r2SCAN gives a neutral vacant In site in SrInSn4 (Immm) (24-atom simulation cell) a DOS near E_F (about ±0.4 eV) of 0.386 states/eV per atom.
HSE06+D3(BJ) gives C at the S position (4-fold site) in Bi2OS2 (P4/nmm) (C doping level: 12.5%) a calculated HOMO-LUMO gap of 0.000 eV.
PET-OMat-S+D3(BJ) (machine-learned potential) predicts that WSTe (Pm) has an atomic volume of 21.0 A^3/atom.
r2SCAN predicts that Hf2Ta3VC6 (P3m1) has a DOS near E_F (about ±0.4 eV) of 0.288 states/eV per atom.